Mg3Zn4Cd2Se9 (Cm) by PET-MAD-S 1.6 (machine-learned potential) -> transverse speed of sound in a polycrystal 2.142 km/s, elastic Debye temperature 243.8 K
(110)-oriented V2Cr2GaSe8 surface (Imm2, no. 44), 5.0 Å thick film by r²SCAN -> work function 5.4 eV
Cd4Hg3S5Se2 (Cm, no. 8), P_S (site 4 of 5), 1 in every 15 substituted by r²SCAN+D3(BJ) (remark: doubtful: it includes the strain energy of another functional's geometry) -> substitution energy 1.8 eV
Sn2Ge2SeS5 (P21, no. 4) by r²SCAN+rVV10 -> mean electron effective mass 1.00 m_e
Sn2Ge2SSe7 (Pm, no. 6), neutral Se_Sn (next to 1 S and 5 Se), relative to the pure elements, supercell of 24 atoms by r²SCAN+D3(BJ) -> formation energy 1.9 eV
Ba2Sr2P2O (I4/mmm, no. 139) by r²SCAN -> mean electron effective mass 0.27 m_e
InBiS (C2/m, no. 12), two-dimensional crystal, 3L by r²SCAN+D3(BJ)+SOC -> mean electron effective mass 0.17 m_e
Hf2N (Pnnm), (001) surface, 8.0 Å film by BEEF-vdW -> work function 3.5 eV
CeS2 (P4/nmm), (100) surface, 8.0 Å film by SevenNet-0 (machine-learned potential) -> surface energy 0.1 J/m2
Hf3N4 (Pnma, no. 62) by r²SCAN -> formation energy -1.9 eV/atom
(101)-oriented Ta5Cu4Ge4 surface (I4/m, no. 87), 6.9 Å thick film by r²SCAN -> density of states within about 0.2 eV of the Fermi level 0.475 states/eV per atom
Ga3Al5PAs7 (Pm, no. 6), neutral Va_Al (site 2 of 5), relative to the pure elements, supercell of 32 atoms by LDA (remark: doubtful: it includes the strain energy of another functional's geometry) -> formation energy 4.5 eV